InGaZnO4, recoiling O atom, layered, Ga/Zn-ordered structure, axes b < a < c, bonded to 1 Ga and 3 In, 182-atom cell at 0 K, kicked about 3° off [010], 43° from pointing at a bonded neighbour, on a line that passes 0.2 Å from the O atom 3.3 Å ahead, one trajectory after a recoil of 15.7 eV by r2SCAN molecular dynamics (remark: may be off, as a trajectory didn't conserve energy well) -> distance of the primary knock-on atom (PKA) from its initial position at 2.45 fs 0.34 Å, distance of the primary knock-on atom (PKA) from its initial position at 4.09 fs 0.55 Å, distance of the primary knock-on atom (PKA) from its initial position at 5.74 fs 0.76 Å, distance of the primary knock-on atom (PKA) from its initial position at 8.33 fs 1.07 Å, distance of the primary knock-on atom (PKA) from its initial position at 12.17 fs 1.45 Å, distance of the primary knock-on atom (PKA) from its initial position at 18.64 fs 2.02 Å
Co at the Σ7 symmetric tilt GB with (321) boundary plane and [-111] rotation axis in fcc Ir, one solute atom per 0.83 nm² by r²SCAN (remark: only its sign was checked against measurements) -> Δ(2γ_int) per solute atom in the Rice-Wang model, solute at its most stable site on either fracture surface (negative = embrittling) -0.70 eV, work of separation with solute minus that without, per area (solute at the most stable site of either fracture surface) -0.14 J m⁻²
amorphous In-Ga-Zn oxide (In:Ga:Zn = 10:1:1), O atom (neighbours In at 2.05 Å (which has 5 O), In at 2.07 Å (6 O), In at 2.13 Å (6 O); 3.35 Å from the defect) at an O vacancy holding one H (charge +1; as H on metal; the missing O was bonded to 2 In and 1 Ga; nearest metals Ga at 2.0 Å, In at 2.3 Å, In at 2.7 Å, Zn at 3.7 Å and Ga at 3.8 Å) by r2SCAN ΔSCF (remark: not checked against measurements; a learned potential made the glass; without the cell's charged background, about 0.2 eV higher per unit of positive charge) -> ΔE_B(O 1s) with respect to the pristine-film O average -0.12 eV
amorphous indium zinc oxide with an atomic In:Zn ratio of 2:1, O atom (bonded to 2 In and 2 Zn; 3.86 Å from the defect) at interstitial H (charge +1; as a hydroxyl; nearest metals Zn at 2.4 Å, In at 2.6 Å, In at 2.8 Å, In at 2.9 Å and In at 3.0 Å) by HSE06 on r2SCAN geometries (remark: such values missed their lab check; a learned potential made the glass; the structure isn't a minimum in HSE06; the sign means little, as η is near 1) -> ¹⁷O C_Q 2.49 MHz
α-GaN, P–P complex (P_N–P_N), charge +1, spin 1/2, about Cs symmetry, nucleus: Ga with 2 N at 1.87 Å and 2 P at 2.23 Å, 2.23 Å from the atom with the most spin by HSE (remark: this charge is never the stable one; the isotropic part lacks core polarization) -> gallium-69 contact hyperfine constant -72.8 MHz, b(⁶⁹Ga) (axial hf term, A∥ = a + 2b) 27.2 MHz
the reaction RhCl3* → RhCl2* + Cl* on Rh(111) precovered with 9.9 Si per nm², 1.01 nm² cell by rev-vdW-DF2 (remark: this method missed its lab check on clean surfaces' barriers) -> transition-state energy referenced to the vapour-phase reactant -6.32 eV
reaction Mo(CH2CHCH2)Cp(CO)2* → Mo(CH2CHCH2)(CO)2* + (Cp)* on Mo(321) precovered with 1.8 (Cp) per nm², 1.67 nm² cell by rev-vdW-DF2 (remark: this method missed its lab check on clean surfaces' barriers; the barrier may be far too high, as the path may not begin at the reactant's lowest pose; a lower path, on which other bonds change too, may exist; the clean surface was searched harder than the layer; only an estimate, as no saddle converged) -> coverage-induced shift of the transition-state energy from its clean-surface value, both relative to the gas phase 4.81 eV
the reaction AlI3* → AlI2* + I* on Al/Ir-terminated IrAl(110) precovered with 9.8 F per nm², 1.02 nm² cell by optB88-vdW//rev-vdW-DF2 (remark: the same calculation in rev-vdW-DF2 missed its lab check on clean surfaces' barriers; the layer has a lower arrangement that the search missed; the barrier may be too high, as the path starts above the reactants' lowest state; the saddle has no imaginary mode on a rigid slab; the surface itself rearranges; the layer rearranges into a higher form than its reference, and a lower one may exist; the search may have missed a lower arrangement of the layer; may include a further rebuilding of the surface; the clean surface's value is doubtful) -> coverage-induced shift of the transition-state energy from its clean-surface value, both relative to the gas phase 0.25 eV